atomic N adlayer on Ni(111), lateral cell area: 0.85 nm² by rev-vdW-DF2 (remark: the surface itself rearranges) -> work function of the adsorbate-covered surface at 9.4 per nm² 5.45 eV, mean Bader partial charge summed over each adsorbate, at 9.4 adsorbates per square nanometer -0.94 e
an adlayer of atomic B on Co(0001), 0.85 nm² cell by rev-vdW-DF2 (remark: lies above a mixture of thinner and denser layers in rev-vdW-DF2) -> work function of the adsorbate-covered surface at 4.7 per nm² 5.41 eV, mean Bader partial charge summed over each adsorbate, at 4.7 adsorbates per square nanometer -0.11 e, work function of the adsorbate-covered surface at 7.1 per nm² 5.45 eV, mean Bader partial charge summed over each adsorbate, at 7.1 adsorbates per square nanometer -0.12 e
pseudomorphic Rh on bare ZrN(100), 1 monolayer by r2SCAN+rVV10 -> surface work function 4.09 eV, shortest distance between the first layer and substrate N atoms 2.02 Å, QTAIM (Bader) charge per atom of the first layer -0.43 e, layer-resolved Hirshfeld spin moment per atom of the top layer, absolute value 0.47 Bohr magnetons, surface d-band center vs. E<sub>F</sub>, top layer -1.58 eV
H adatom overlayer on Co/Si-terminated CoSi<sub>2</sub>(110), lateral cell area: 1.21 nm² by rev-vdW-DF2 (remark: lies above a mixture of thinner and denser layers in rev-vdW-DF2) -> work function of the adsorbate-covered surface at 2.5 per nm² 5.04 eV, mean Bader partial charge summed over each adsorbate, at 2.5 adsorbates per square nanometer -0.49 e
(001) facet of θ-CuAl<sub>2</sub>, Al-terminated, with adsorbed CHC, lateral cell area: 1.46 nm² by rev-vdW-DF2 (remark: the surface itself rearranges) -> work function of the adsorbate-covered surface at 2.7 per nm² 3.93 eV, mean Bader partial charge summed over each adsorbate, at 2.7 adsorbates per square nanometer -2.72 e, work function of the adsorbate-covered surface at 6.2 per nm² 3.80 eV, mean Bader partial charge summed over each adsorbate, at 6.2 adsorbates per square nanometer -2.57 e, work function of the adsorbate-covered surface at 10.9 per nm² 3.52 eV, mean Bader partial charge summed over each adsorbate, at 10.9 adsorbates per square nanometer -1.92 e
Cu (Fm-3m), free-standing 1.45 nm thick (111) film, 7 atomic layers by RPBE on rescaled r2SCAN geometries (remark: this method missed its lab check on elements' work functions) -> Φ 4.57 eV
an adlayer of NH3 on Mo(110), 1.12 nm² cell by rev-vdW-DF2 -> work function of the adsorbate-covered surface at 0.9 per nm² 4.13 eV, mean Bader partial charge summed over each adsorbate, at 0.9 adsorbates per square nanometer 0.06 e, work function of the adsorbate-covered surface at 3.6 per nm² 2.84 eV, mean Bader partial charge summed over each adsorbate, at 3.6 adsorbates per square nanometer -0.02 e, work function of the adsorbate-covered surface at 5.3 per nm² 2.52 eV, mean Bader partial charge summed over each adsorbate, at 5.3 adsorbates per square nanometer -0.07 e
TaN (P-6m2), free-standing 0.87 nm diameter [0001] nanowire, 16 atoms per repeat, as Ta8N8 by r²SCAN (remark: this method missed its lab check on elements' work functions; magnetic here, unlike the bulk, perhaps spuriously) -> Φ 4.26 eV